Task: estimate the PBE+SOC result for zinc-blende beryllium sulfide.
Answer: harmonic mean of the directional hole effective masses 0.462 mₑ

Task: estimate the r2SCAN+rVV10 result for SnZnO2 (P4mm).
Answer: harmonic mean of the directional hole effective masses 0.862 mₑ

Task: estimate the LDA result for Pb3STe2 (I4/mmm) (under biaxial strain of +1.6% in the (001) plane) (remark: doubtful).
Answer: harmonic mean of the directional hole effective masses 0.228 mₑ

Task: estimate the r2SCAN result for KFeBr4 (P4/mmm) (remark: doubtful).
Answer: harmonic mean of the directional hole effective masses 1.038 mₑ

Task: estimate the LDA result for GaAlBN3 (P6_3mc).
Answer: harmonic mean of the directional hole effective masses 0.523 mₑ

Q: What does r2SCAN give for ordered MoSe1.5Te0.5 (P3m1) (under biaxial strain of -1.5% in the (0001) plane)?
A: The harmonic mean of the directional hole effective masses is 1.315 mₑ.

Q: What does PBE give for Sn2ZnCd3SSe5 (P3m1)?
A: The harmonic mean of the directional hole effective masses is 0.956 mₑ.

Experiment gives Si (Fd-3m) a hole mass of 0.49 m_e (300 K).
Q: What does PBE give for silicon clathrate VIII?
A: The harmonic mean of the directional hole effective masses is 0.414 mₑ.

Q: What does optB88-vdW give for Sr2ZnWO6 (strontium zinc tungstate) (P2_1/c) (+1.5% strain along [010], no Poisson relaxation) (remark: doubtful)?
A: The harmonic mean of the directional hole effective masses is 0.940 mₑ.

Task: estimate the PBEsol result for GaAlO3 (Cm) (under biaxial strain of +2% in the (001) plane) (remark: doubtful).
Answer: harmonic mean of the directional hole effective masses 5.138 mₑ

Task: estimate the PBE+U result for Pb3ZrTi2O9 (P4mm).
Answer: harmonic mean of the directional hole effective masses 0.599 mₑ

Task: estimate the mBJ result for Ca2TiSnO6 (P4/mmm).
Answer: harmonic mean of the directional hole effective masses 1.367 mₑ

Q: What does PBE give for ordered Ga0.75Al0.25As (P3m1) (at 3 GPa)?
A: The harmonic mean of the directional hole effective masses is 0.129 mₑ.

Q: What does PBE give for SnSi5C6 (P31m)?
A: The harmonic mean of the directional hole effective masses is 0.653 mₑ, the G_Hill is 161.1 GPa, the VRH-averaged elastic modulus E is 379.3 GPa, the elastic stiffness constant C11 is 436.3 GPa and the elastic stiffness constant C12 is 98.00 GPa.

Q: What does PBEsol give for SnSi9 (I-4)?
A: The harmonic mean of the directional hole effective masses is 0.208 mₑ.

Task: estimate the PBE result for ordered In0.4Ga0.6N (C2).
Answer: harmonic mean of the directional hole effective masses 0.172 mₑ, G_Hill 77.84 GPa, VRH-averaged elastic modulus E 198.9 GPa, polycrystalline Poisson's ratio ν (Hill average) 0.278 and empirically estimated Vickers hardness 11.75 GPa